Ta4W3Mo4 (C2/m), neutral W vacancy (next to 3 Mo, 3 Ta and 2 W), 44-atom cell by r2SCAN meta-GGA → average nearest-neighbor outward relaxation at the defect site -0.042 Å, max. displacement of host atoms 0.139 Å
Ca2NiSn2 (C2/m) by MS0 → near-Fermi-level density of states (DOS, window half-width ≈ 0.4 eV) 0.511 states/eV per atom